Computed values

compound, symmetry, system, functional, remark, result
Al8 Cu4 Zr1, "Immm, No. 71", "neutral missing aluminum atom (14-fold site), relative to the pure elements, supercell of 26 atoms", BEEF-vdW, doubtful: it includes the strain energy of another functional's geometry, ΔEf 0.58 eV
N2 V1 Zr1, "P4/mmm, No. 123", -, PET-OMat-S (machine-learned potential), -, mixing enthalpy with respect to Fm-3m ZrN and Fm-3m VN 107.0 meV per atom
S4 Se2 Ti1 Zr2, "Cm, No. 8", -, HSE06+D3(BJ), -, calculated min. direct gap 1.260 eV; hole conductivity effective mass (directional harmonic mean) 0.331 m_e
pyroxene-type iron metagermanate, -, "(110) face, 13.0 Å slab", vdW-DF, -, highest spin moment of any atom 3.611 μB